Calculated properties

monoclinic C2O7S (C2), (011) face | r2SCAN+rVV10 | surface energy: 0.1 J/m²